{"formula": "amorphous SiO2 with 4.1 OH per nm²", "case": "reaction [C11H19O2]* + Hf(NMe2)4 → NMe2* + [C11H19O2]Hf(NMe2)3 (Hf(NMe2)4 = tetrakis(dimethylamido)hafnium) at a full inhibitor layer of 2,2,6,6-tetramethyl-3,5-heptanedione (enol) (bound by Hthd + OH* → C11H19O2* + H2O; 1.4 per nm²), 1.45 nm² cell, gas at 10 Pa", "xc": "transition-state theory on rev-vdW-DF2//r2SCAN+rVV10", "remark": "not checked against measurements; a higher saddle may lie on the way; one patch of a glass that a learned potential made; the reference layer relaxed to a lower form; the slab has a lower form; with estimated vibrations", "log10 of the net rate per site in s⁻¹, ignoring competing reactions (150 °C)": -37.2, "log10 of the net rate per site in s⁻¹, ignoring competing reactions (250 °C)": -31.1, "log10 of the net rate per site in s⁻¹, ignoring competing reactions (350 °C)": -27.0}
{"formula": "NH₂/NH-terminated amorphous Si₃N₄ (4.3 NH₂/nm², 4.3 NH/nm²)", "case": "reaction N-H* + HfCp(NMe2)3 → N-Hf(C5H5)(NMe2)2* + HNMe2 (HfCp(NMe2)3 = (cyclopentadienyl)tris(dimethylamido)hafnium) at a full inhibitor layer of benzenethiol (bound by PhSH + NH2* → C6H5S* + NH3; 3.4 per nm²), less one molecule per cell,, 1.16 nm² supercell, gas pressure 10 Pa", "xc": "transition-state theory on HSE06-D3(BJ)//r2SCAN+rVV10", "remark": "not checked against measurements; its edge-sharing tetrahedra may be unusually reactive; one patch of a glass that a learned potential made; the slab has a lower form; with estimated vibrations", "log10 of the net rate per site in s⁻¹, ignoring competing reactions (150 °C)": -16.0, "log10 of the net rate per site in s⁻¹, ignoring competing reactions (250 °C)": -14.0, "log10 of the net rate per site in s⁻¹, ignoring competing reactions (350 °C)": -12.6}